Simulation summary

PbGeSi (P$\bar{3}$m1), +1.2% biaxial strain in the (0001) plane | PET-MAD-S 1.6 (machine-learned potential) | E$_{strain}$: 2.414 meV/atom | average in-plane stress (σ$_{xx}$ + σ$_{yy}$)/2 (tensile > 0): 1.201 GPa